{"formula": "amorphous InGaZnO4", "case": "O atom (bonded to 2 Ga and 2 Zn; 2.81 Å from the defect) at an O vacancy holding one H (charge -1; as H on metal; the missing O was bonded to 2 Ga and 1 Zn; nearest metals Ga at 1.9 Å, Zn at 2.1 Å, Ga at 2.7 Å, Ga at 3.1 Å and Zn at 3.4 Å)", "xc": "r2SCAN meta-GGA", "remark": "not checked against measurements; a learned potential made the glass; it may ionize in a larger cell; metals trap two of the electrons, and in HSE06 such forms are almost never as stable as charge +1; without the cell's charged background, about 0.2 eV higher per unit of positive charge; with the core hole its sign may differ", "O 1s XPS binding energy shift (initial-state approximation) referenced to the mean of all O sites in the defect-free film [eV]": 0.57, "initial-state O 1s core-level binding energy shift relative to the same atom in the defect-free structure [eV]": -0.02}
{"formula": "amorphous In-Ga oxide (In:Ga = 1:1)", "case": "O atom (of a hydroxyl; neighbours Ga at 1.89 Å (which has 3 O), In at 2.16 Å (7 O); H at 0.980 Å; 0.98 Å from the defect) at an O vacancy holding two H (charge +2; as one H on metal and a hydroxyl; the missing O was bonded to 1 In and 2 Ga; nearest metals Ga at 1.6 Å, In at 2.1 Å, Ga at 2.7 Å, Ga at 3.0 Å and In at 3.2 Å)", "xc": "r2SCAN meta-GGA", "remark": "not checked against measurements; a learned potential made the glass; without the cell's charged background, about 0.2 eV higher per unit of positive charge; with the core hole its sign may differ", "O 1s XPS binding energy shift (initial-state approximation) referenced to the mean of all O sites in the defect-free film [eV]": 0.92, "initial-state O 1s core-level binding energy shift relative to the same atom in the defect-free structure [eV]": 1.42}
{"formula": "In-Ga-Zn oxide (amorphous, 5:1:6 metal atomic ratio)", "case": "O atom (neighbours Zn at 1.89 Å (which has 4 O), Zn at 1.91 Å (4 O), Zn at 2.07 Å (3 O), In at 2.21 Å (7 O); 2.88 Å from the defect) at an O vacancy (charge 0; the missing O was bonded to 1 In and 3 Zn; nearest metals In at 1.5 Å, Zn at 1.5 Å, Zn at 2.4 Å, Zn at 2.9 Å and In at 3.5 Å)", "xc": "r2SCAN meta-GGA", "remark": "not checked against measurements; a learned potential made the glass; it may ionize in a larger cell; with the core hole its sign may differ", "O 1s XPS binding energy shift (initial-state approximation) referenced to the mean of all O sites in the defect-free film [eV]": 0.04, "initial-state O 1s core-level binding energy shift relative to the same atom in the defect-free structure [eV]": 0.71}
{"formula": "amorphous In-Ga-O with In:Ga = 1:2", "case": "O atom (bonded to 2 In and 1 Ga; 2.81 Å from the defect) at an O vacancy (charge 0; the missing O was bonded to 1 In and 2 Ga; nearest metals Ga at 1.6 Å, Ga at 1.8 Å, In at 2.2 Å, Ga at 3.2 Å and Ga at 3.5 Å)", "xc": "r2SCAN meta-GGA", "remark": "not checked against measurements; a learned potential made the glass; with the core hole its sign may differ", "O 1s XPS binding energy shift (initial-state approximation) referenced to the mean of all O sites in the defect-free film [eV]": -0.17, "initial-state O 1s core-level binding energy shift relative to the same atom in the defect-free structure [eV]": 0.21}
{"formula": "amorphous Ga2O3", "case": "O atom (bonded to 3 Ga; 3.21 Å from the defect) at interstitial H (charge +1; as a hydroxyl; nearest metals Ga at 2.3 Å, Ga at 2.4 Å, Ga at 2.5 Å, Ga at 2.7 Å and Ga at 3.1 Å)", "xc": "r2SCAN meta-GGA", "remark": "not checked against measurements; a learned potential made the glass; without the cell's charged background, about 0.2 eV higher per unit of positive charge; with the core hole its sign may differ", "O 1s XPS binding energy shift (initial-state approximation) referenced to the mean of all O sites in the defect-free film [eV]": -0.17, "initial-state O 1s core-level binding energy shift relative to the same atom in the defect-free structure [eV]": 0.46}
{"formula": "amorphous In-Ga-Zn oxide (In:Ga:Zn = 4:1:1)", "case": "O atom (bonded to 3 In and 1 Ga; 3.88 Å from the defect) at an O vacancy holding one H (charge -1; as H on metal; the missing O was bonded to 3 In and 1 Ga; nearest metals In at 1.6 Å, In at 1.7 Å, In at 2.5 Å, In at 3.3 Å and In at 3.4 Å)", "xc": "r2SCAN meta-GGA", "remark": "not checked against measurements; a learned potential made the glass; it may ionize in a larger cell; metals trap two of the electrons, and in HSE06 such forms are almost never as stable as charge +1; without the cell's charged background, about 0.2 eV higher per unit of positive charge; with the core hole its sign may differ", "O 1s XPS binding energy shift (initial-state approximation) referenced to the mean of all O sites in the defect-free film [eV]": -0.10, "initial-state O 1s core-level binding energy shift relative to the same atom in the defect-free structure [eV]": -0.08}
{"formula": "amorphous In-Zn-O with In:Zn = 1:2", "case": "O atom (bonded to 2 In and 2 Zn; 2.73 Å from the defect) at an O vacancy (charge 0; the missing O was bonded to 2 In and 2 Zn; nearest metals Zn at 1.7 Å, In at 1.8 Å, In at 2.1 Å, Zn at 2.9 Å and Zn at 3.5 Å)", "xc": "r2SCAN meta-GGA", "remark": "not checked against measurements; a learned potential made the glass; it may ionize in a larger cell; with the core hole its sign may differ", "O 1s XPS binding energy shift (initial-state approximation) referenced to the mean of all O sites in the defect-free film [eV]": -0.04, "initial-state O 1s core-level binding energy shift relative to the same atom in the defect-free structure [eV]": 0.02}
{"formula": "amorphous In-Ga-Zn oxide (In:Ga:Zn = 1:3:2)", "case": "O atom (bonded to 1 Ga and 3 Zn; to 1 Ga and 2 Zn without the defect; 2.72 Å from the defect) at interstitial H (charge -1; as H on metal; nearest metals Ga at 1.6 Å, Zn at 2.0 Å, Ga at 2.6 Å, Ga at 2.9 Å and Ga at 3.0 Å)", "xc": "r2SCAN meta-GGA", "remark": "not checked against measurements; a learned potential made the glass; usually not the lowest form at this charge; without the cell's charged background, about 0.2 eV higher per unit of positive charge; with the core hole its sign may differ", "O 1s XPS binding energy shift (initial-state approximation) referenced to the mean of all O sites in the defect-free film [eV]": -0.62, "initial-state O 1s core-level binding energy shift relative to the same atom in the defect-free structure [eV]": -0.34}
{"formula": "In-Ga-Zn oxide (amorphous, 1:1:4 metal atomic ratio)", "case": "O atom (bonded to 1 In, 1 Ga and 2 Zn; to 1 Ga and 2 Zn without the defect; 3.29 Å from the defect) at an O vacancy (charge 0; the missing O was bonded to 1 In, 1 Ga and 1 Zn; nearest metals Ga at 1.4 Å, Zn at 1.5 Å, In at 2.8 Å, Ga at 3.3 Å and Zn at 3.5 Å)", "xc": "r2SCAN meta-GGA", "remark": "not checked against measurements; a learned potential made the glass; with the core hole its sign may differ", "O 1s XPS binding energy shift (initial-state approximation) referenced to the mean of all O sites in the defect-free film [eV]": 0.00, "initial-state O 1s core-level binding energy shift relative to the same atom in the defect-free structure [eV]": 0.24}